First-principles data

* unsupported ML h-BN, recoil ejection of B from the surface, kick 25° from the outward normal at a random open azimuth to the B atom, which has 3 B-N bonds to the surface and is outermost, 4.06 nm² cell at 0 K: PBEsol on r²SCAN geometries (remark: not checked against measurements) unrelaxed binding energy of B (cost of removal as a neutral atom, all atoms fixed) 17.41 eV
* initially bare amorphous HfO2, then modified (O replaced by 2 Cl: 7.5 per nm²), recoil ejection of HfCl3 from the surface, kick along the outward normal to the group HfCl3 as a whole, which has 3 Hf-Cl bonds to the surface and whose Hf lies 1.39 Å below the highest atom, 1.19 nm² cell at 0 K: HSE06 on r²SCAN geometries (remark: not checked against measurements; a learned potential made the glass) neutral HfCl3 removal energy at frozen geometry 6.39 eV
* OH-terminated a-SiO2, reconstructed, then dosed with HCl at 2.8 nm⁻², recoil ejection of Cl from the surface, kick along the outward normal to the Cl atom, which has no covalent bonds to the surface and lies 0.25 Å below the highest atom, 1.45 nm² cell at 0 K: RPBE on r²SCAN geometries (remark: not checked against measurements; it's an ion on the surface but leaves neutral, so this includes moving an electron; a learned potential made the glass) unrelaxed binding energy of Cl (cost of removal as a neutral atom, all atoms fixed) 5.30 eV
* GaN(10-10), with one OH on each top Ga and one H on each top N, recoil ejection of OH from the surface, kick along the outward normal to the group OH as a whole, which has 1 O-Ga bond to the surface and whose O lies 0.48 Å below the highest atom, 0.99 nm² cell at 0 K: r²SCAN+rVV10 on r²SCAN geometries (remark: not checked against measurements) neutral OH removal energy at frozen geometry 5.02 eV
* fluorinated α-Al2O3(0001), with 15.3 bridging F per nm², then modified (O replaced by 2 F: 2.2 per nm²), recoil ejection of AlF from the surface, kick along the outward normal to the group AlF as a whole, which has 4 Al-F bonds to the surface and whose Al lies 1.34 Å below the highest atom, 1.37 nm² cell at 0 K: RPBE on r²SCAN geometries (remark: not checked against measurements) neutral AlF removal energy at frozen geometry 11.49 eV
* fluorinated MgO(111), with 13.1 bridging F per nm², recoil ejection of Mg from the surface, kick along the outward normal to the Mg atom, which has 3 Mg-O and 3 Mg-F bonds to the surface and lies 0.96 Å below the highest atom, 0.91 nm² cell at 0 K: PBEsol on r²SCAN geometries (remark: not checked against measurements) unrelaxed binding energy of Mg (cost of removal as a neutral atom, all atoms fixed) 11.94 eV
* initially clean Mo(110) with 1.2 N atoms added per nm², recoil ejection of MoN from the surface, kick along the outward normal to the group MoN as a whole with ligands that it shared with its neighbours, which has 10 Mo-Mo and 3 N-Mo bonds to the surface and whose Mo lies 1.10 Å below the highest atom, 0.84 nm² cell at 0 K: RPBE on r²SCAN geometries (remark: the same calculation in r2SCAN missed its lab check on differences between elements' cohesive energies) neutral MoN removal energy at frozen geometry 11.62 eV
* Si(100)-(2×1) with NH2- and H-capped dimer ends, the NH2 ends all on one side of the row, recoil ejection of H from the surface, kick along the outward normal to the H atom, which has 1 H-Si bond to the surface and lies 0.89 Å below the highest atom, 1.18 nm² cell at 0 K: HSE06 on r²SCAN geometries (remark: the same calculation in r2SCAN missed its lab check on differences between elements' cohesive energies) unrelaxed binding energy of H (cost of removal as a neutral atom, all atoms fixed) 3.48 eV
* Si0.5Ge0.5(100) (2×1), H-capped on every dimer atom, with 6.5 nm⁻² of the H exchanged for F, recoil ejection of Si from the surface, kick along the outward normal to the Si atom and not to its ligands, which has 3 Si-F and 1 Si-Ge bonds to the surface or its ligands and lies 0.98 Å below the highest atom, 1.22 nm² cell at 0 K: HSE06 on r²SCAN geometries (remark: not checked against measurements) unrelaxed binding energy of Si (cost of removal as a neutral atom, all atoms fixed) 18.15 eV
* initially clean Cu(111) with 6.1 I atoms added per nm², recoil ejection of CuI from the surface, kick along the outward normal to the group CuI as a whole with ligands that it shared with its neighbours, which has 9 Cu-Cu and 2 I-Cu bonds to the surface and whose Cu lies 2.22 Å below the highest atom, 0.66 nm² cell at 0 K: PBEsol on r²SCAN geometries (remark: the same calculation in r2SCAN missed its lab check on differences between elements' cohesive energies) neutral CuI removal energy at frozen geometry 4.95 eV
* initially clean TiN(100) in which N is replaced by 3 Cl, 2.8 per square nanometre, recoil ejection of Cl from the surface, kick along the outward normal to the Cl atom, which has 3 Cl-Ti bonds to the surface and lies 1.02 Å below the highest atom, 0.71 nm² cell at 0 K: r2SCAN meta-GGA (remark: not checked against measurements) unrelaxed binding energy of Cl (cost of removal as a neutral atom, all atoms fixed) 4.85 eV
* clean β-Ga2O3 (010) surface after reconstruction, recoil ejection of O from the surface, kick 25° from the outward normal at a random open azimuth to the O atom, which has 2 O-Ga bonds to the surface and is outermost, 1.37 nm² cell at 0 K: r²SCAN+rVV10 on r²SCAN geometries (remark: not checked against measurements) unrelaxed binding energy of O (cost of removal as a neutral atom, all atoms fixed) 6.38 eV
* fluorinated bixbyite In2O3(111), with 10.1 F per nm², recoil ejection of O from the surface, kick along the outward normal to the O atom, which has 4 O-In bonds to the surface and lies 2.36 Å below the highest atom, 1.78 nm² cell at 0 K: PBEsol on r²SCAN geometries (remark: not checked against measurements) unrelaxed binding energy of O (cost of removal as a neutral atom, all atoms fixed) 6.89 eV
* 4H-SiC(0001), with one OH on each top Si atom, recoil ejection of Si(OH) from the surface, kick along the outward normal to the group Si(OH) as a whole, which has 3 Si-C bonds to the surface and whose Si lies 2.06 Å below the highest atom, 0.98 nm² cell at 0 K: PBEsol on r²SCAN geometries (remark: not checked against measurements) neutral Si(OH) removal energy at frozen geometry 10.45 eV
* pristine (-111) facet of m-ZrO2, recoil ejection of O from the surface, kick 50° from the outward normal at a random open azimuth to the O atom, which has 2 O-Zr bonds to the surface and is outermost, 1.33 nm² cell at 0 K: HSE06 on r²SCAN geometries (remark: not checked against measurements) unrelaxed binding energy of O (cost of removal as a neutral atom, all atoms fixed) 9.18 eV